formula & space group & functional & remark & formation energy [eV/atom] \\
\hline
IrCoSi2 & P21 & r2SCAN+rVV10 & doubtful: it includes the strain energy of another functional's geometry & -0.51 \\